| Crystal | System | Functional | Remark | C_Q (e²qQ/h) of ¹⁷O [MHz] |
|---|---|---|---|---|
| non-crystalline InGaZnO4 | O atom (bonded to 1 In, 1 Ga and 1 Zn; 3.31 Å from the defect) at interstitial H (charge -1; as a hydroxyl; nearest metals Zn at 2.4 Å, In at 2.6 Å, In at 2.6 Å, Zn at 2.8 Å and In at 3.2 Å) | LAK on r2SCAN geometries | such values missed their lab check; a learned potential made the glass; it may ionize in a larger cell; metals trap two of the electrons, and in HSE06 such forms are almost never as stable as charge +1; includes a lasting rearrangement of the glass | -3.67 |